First-principles data

Within r2SCAN+rVV10, a neutral vacancy on the Fr sublattice (VFr) in Fr$_{2}$AsCl$_{5}$ (I4mm, tetragonal) (32-atom cell, from the pure elements) (remark: doubtful: it includes the strain energy of another functional's geometry) is found to have a formation energy E$_{f}$ of 5.34 eV.
The (110) surface of VIr8 (I4/mmm) (11.4 Å film) was studied in HSE06 hybrid DFT, where its computed band-gap energy equals 0.00 eV.
AgGaSO (I2$_{1}$2$_{1}$2$_{1}$, orthorhombic) was studied in B1WC, where its computed band-gap energy equals 1.19 eV.
A (10$\bar{1}$0)-oriented surface of Ti$_{2}$Pt$_{3}$Cu$_{3}$ (R32, rhombohedral) (8.1 Å film) was studied in r2SCAN meta-GGA, where its work function equals 4.49 eV.